Within r2SCAN, Cs3Pd6Se8 (Amm2, No. 38) is found to have a volumetric mass density of 5.26 g/cm³, a signed distance to the hull of all other phases (positive above) of 33 meV atom⁻¹, a cohesive energy per atom of 3.49 eV per atom and an electronic DOS g(EF) of 0.43 per eV per atom.
Within PBE, Fe2CuBe3 (P63/mmc) is found to have a volumetric mass density of 5.92 g/cm³, a signed distance to the hull of all other phases (positive above) of 73 meV atom⁻¹, a cohesive energy per atom of 4.22 eV per atom and an electronic DOS g(EF) of 0.35 per eV per atom.
Within PBE, ReFeB (Pnma, No. 62) is found to have a volumetric mass density of 13.96 g/cm³, a signed distance to the hull of all other phases (positive above) of 26 meV atom⁻¹, a cohesive energy per atom of 6.59 eV per atom and an electronic DOS g(EF) of 0.65 per eV per atom.
Within r2SCAN, DyPo2 (Cmcm) is found to have a volumetric mass density of 9.55 g/cm³, a signed distance to the hull of all other phases (positive above) of 71 meV atom⁻¹ and an electronic DOS g(EF) of 0.28 per eV per atom.